formula	system	method	remark	result
4H-carborundum	$\mathrm{P_{C}}$, 4H polytype, charge +1, on the C site with 4 Si at 1.89 Å	r²SCAN	such values missed their lab check; the frozen core may make Si's shifts 10 to 20% too large	initial-state Si 2p binding-energy shift from the perfect crystal (mean over 4 atoms 2.1 Å from the defect's centre) 0.45 eV; initial-state Si 2p binding-energy shift from the perfect crystal (one atom 3.2 Å from the defect's centre) 0.55 eV
rutile TiO2 with 4 Hf for Ti in 8 formula units	one quasi-random cell, stress-free, space group Cm, the ideal rutile cell's axes a ≤ b	LDA	the same calculation in PBEsol on the r2SCAN+rVV10 structure missed its lab check	optical permittivity along a 5.73; optical permittivity along b 5.73; optical permittivity along c 6.65